Simulation summary

According to r2SCAN+rVV10, tetragonal F8GeSnSr2 [P4mm] (same cell size and shape as Ba2SnGeF8) has an average electron effective mass of 0.83 mₑ.
According to PBEsol+D3(BJ), orthorhombic CdMgO4Zn2 [Amm2] has an average electron effective mass of 0.17 mₑ.
At the rev-vdW-DF2 level, trigonal GeSc4Te7 [P-3m1] shows an average electron effective mass of 0.62 mₑ.
According to DFT (LDA), tetragonal HgSeTe2Zn2 [I-4m2] (remark: doubtful: the gap is so narrow that the bands may be inverted) has an average electron effective mass of 0.03 mₑ.
At the DFT-PBEsol level, orthorhombic Cs2Pt3S2Se2 [Fmm2] (+1.5% [100] uniaxial strain) (remark: doubtful) shows an average electron effective mass of 0.97 mₑ.
According to DFT-PBE, a nanosheet of PPbS3 has an average electron effective mass of 0.75 mₑ.
According to DFT-r2SCAN, SnGe4Si [P21] (remark: doubtful: the gap is so narrow that the bands may be inverted) has an average electron effective mass of 0.12 mₑ.
According to DFT-PBE, hexagonal C2SiTi [P63mc] (-3% (0001) biaxial strain) has an average electron effective mass of 0.37 mₑ.
According to DFT-r2SCAN, tetragonal HfO9Sr3Ti2 [P4/mmm] (+2.4% [001] uniaxial strain) has an average electron effective mass of 0.67 mₑ.
According to DFT-r2SCAN, KLaHfZrO6 [F-43m] has an average electron effective mass of 2.85 mₑ.
According to DFT (LDA), monoclinic O8Ti3Zr [Cm] (+0.8% (100) biaxial strain) has an average electron effective mass of 2.06 mₑ.
At the DFT-PBEsol level, orthorhombic Li2NbO6V [Amm2] (same cell size and shape as Li2TaNbO6) (remark: doubtful) shows an average electron effective mass of 5.90 mₑ.
According to PBE+D2, rock-salt ClLi [Fm-3m] (under biaxial strain of +2.4% in the (110) plane, other dimensions fixed) has an average electron effective mass of 0.47 mₑ.
At the DFT-PBEsol level, Y2ZrO5 [Cmcm] shows an average electron effective mass of 0.53 mₑ.
According to DFT-PBEsol, tetragonal LiO4PZn [I-4] has an average electron effective mass of 0.53 mₑ.
At the DFT-r2SCAN level, LaTeCl [P4/nmm] (-3.6% uniaxial strain along [110], other dimensions held) shows an average electron effective mass of 0.41 mₑ.